PET-OMat-S (machine-learned potential) gives a sheet of BiCl3 (+2.4% biaxial strain in its plane) a strain-induced change in total energy of 3.727 meV atom⁻¹ and an average in-plane stress (tensile positive) of 0.445 N/m.